With HSE, we obtain for V_O near the a-HfO₂/a-Al₂O₃ interface (5.5 Å into the a-HfO₂ from interface 1) (remark: one site in one model; a lower structure may be missing; this method missed its lab check) an ε(+2/0) − E_VBM, a-HfO₂ of 4.40 eV.
Calculations on interstitial O near the interface of amorphous HfO2 on amorphous SiO2 (5.3 Å into the amorphous HfO2 from interface 1, bonded to 2 O at charge +2, bonded to 3 Hf at charge -2) with r²SCAN (remark: one site in one model; the glass itself may hold the carrier; the defect moves or rebonds away from this site; not converged with the cell's size; the same calculation in HSE06 missed its lab check) yield an ε(+2/0) − E_VBM, a-HfO₂ of 0.36 eV and an ε(0/-2) − E_VBM, a-HfO₂ of 0.98 eV.